1. Al3Fe5 in Im-3m, No. 229: r2SCAN meta-GGA (remark: doubtful) volume per atom 12.5 Å³ per atom
2. As4B3In3Sb2 in P3m1, No. 156: r2SCAN+D3(BJ) DOS near EF (about ±0.4 eV) 0.144 states/eV per atom